Computed values

1. CdZn₅Se₂Te₄ [P3m1]: PBEsol formation energy -0.5 eV per atom
2. Ca₂SeTe [P4/mmm]: rev-vdW-DF2 formation energy -1.9 eV per atom
3. ZrNbAs₂ [P6₃mc]: PBEsol elastic constant C33 213.8 GPa, elastic constant C44 129.8 GPa, Poisson's ratio (Hill average) 0.295, longitudinal speed of sound in a polycrystal 5.642 km/s, transverse speed of sound in a polycrystal 3.044 km/s, elastic Debye temperature 380.8 K
4. Hg4ZnS5 [I-4m2], +1% uniaxial strain along [100], other dimensions held: vdW-DF-cx energy relative to the unstrained cell 0.744 meV/atom, uniaxial stress, positive in tension 0.984 GPa